| formula | system | method | remark | result |
|---|---|---|---|---|
| pair of neutral Mg and Y atoms in vacuum | lowest electronic state found, unrestricted calculation | scalar-relativistic PBE0 | unlike r2SCAN's | net unpaired electron count at an internuclear distance of 1.5 Å 1; net unpaired electron count at an internuclear distance of 1.6 Å 1; net unpaired electron count at an internuclear distance of 1.8 Å 3; net unpaired electron count at an internuclear distance of 2 Å 3; net unpaired electron count at an internuclear distance of 2.2 Å 3 |
| a-In-Zn-O (cation ratio In:Zn = 1:3) | O atom (bonded to 1 In and 3 Zn; 1.64 Å from the defect) at interstitial H (charge +1; as a hydroxyl; nearest metals Zn at 2.1 Å, Zn at 2.4 Å, In at 2.6 Å, In at 2.7 Å and Zn at 2.7 Å) | HSE06 on r2SCAN geometries | such values missed their lab check; a learned potential made the glass; includes a lasting rearrangement of the glass | ¹⁷O NMR quadrupolar coupling parameter C_Q -3.87 MHz |
| bare TiN(100) compared with a-Si₃N₄ terminated by 4.3 NH₂ and 4.3 NH groups per nm² | initial uptake of (1-ethyl-1,4-cyclohexadiene)(ethylbenzene)ruthenium with no inhibitor, precursor partial pressure 10 Pa | transition-state theory on optB88-vdW//r2SCAN+rVV10 (no better than guessing on published processes) | r2SCAN+rVV10 missed its lab check on sticking probabilities; first steps on ideal surfaces, not a film's selectivity; one patch of a glass that a learned potential made; the limits are for a further step that takes 1 s or no time; the slab has a lower form; this approach missed its lab check on selectivity; uptake on Si3N4 is rough; uptake on TiN(100) may be too low | lower limit of the base-10 logarithm of the rate of uptake on TiN(100) relative to that on Si₃N₄ at 150 °C 5.9; lower limit of the base-10 logarithm of the rate of uptake on TiN(100) relative to that on Si₃N₄ at 250 °C 5.0; lower limit of the base-10 logarithm of the rate of uptake on TiN(100) relative to that on Si₃N₄ at 350 °C 4.4; log10 of the TiN(100)/Si₃N₄ uptake rate ratio, upper limit, at 150 °C 18.2; log10 of the TiN(100)/Si₃N₄ uptake rate ratio, upper limit, at 250 °C 8.8; log10 of the TiN(100)/Si₃N₄ uptake rate ratio, upper limit, at 350 °C 6.5 |
| CH3CCH adsorbed on Si-terminated TaSi2(10-12) | - | detailed balance with unit sticking on optB88-vdW//rev-vdW-DF2 | the same calculation in rev-vdW-DF2 missed its lab check on binding energies | log10(kd/s⁻¹) for desorption at 200 °C -7.6; log10(kd/s⁻¹) for desorption at 300 °C -3.2; log10(kd/s⁻¹) for desorption at 400 °C -0.1 |
| clean Ge(001)-2×1, strained by −1.5% in its plane | reaction Si2H6(g) → SiH3* + SiH3* (dissociative adsorption; the two halves go to the two atoms of one dimer) at whichever two nearby dimer atoms give the lowest path (bare Ge and bare Ge), 2.48 nm² cell | HSE06-D3(BJ)//r2SCAN+rVV10 | r2SCAN+rVV10 missed its lab check on barriers | activation barrier relative to the adsorbed state 1.08 eV; transition-state energy relative to the separated reactants 0.32 eV; reverse reaction barrier 2.44 eV; ΔE‡_overall, largest rise from any state to a subsequent one 1.08 eV |
| the aqueous equilibrium [TeOF(OH)4]⁻ + HF ⇌ [TeOF2(OH)3]⁻ + H2O | - | PBE0-D3(BJ)/SMD//B3LYP-D4 with no outer waters | not checked against measurements, and ωB97M-V/SMD's mean absolute error on binding constants is 8.1 log units | log K at 25 °C 4.7 |
| decomposition of adsorbed SiH₃SiHSiH₃ to adsorbed SiH₃SiH and adsorbed SiH₃ on Co/Si-terminated CoSi₂(110) | - | rev-vdW-DF2 | this method missed its lab check; an adsorbate has partly split; the barrier may be far too high, as the path may not begin at the reactant's lowest pose; no saddle, as the path falls straight to the products | activation energy along the proposed path, from the adsorbed reactant 0.67 eV |
| amorphous InGaZnO₄ with a low mass density of 5.24 g cm⁻³ | O atom (bonded to 1 In and 3 Zn; 3.56 Å from the defect) at an O vacancy (charge +2; the missing O was bonded to 1 In, 1 Ga and 1 Zn; nearest metals In at 2.3 Å, Zn at 2.4 Å, Ga at 2.8 Å, In at 3.1 Å and Ga at 3.4 Å) | r2SCAN meta-GGA | such values missed their lab check; a learned potential made the glass | ¹⁷O NMR quadrupolar coupling parameter C_Q 3.44 MHz; EFG asymmetry parameter η 0.29 |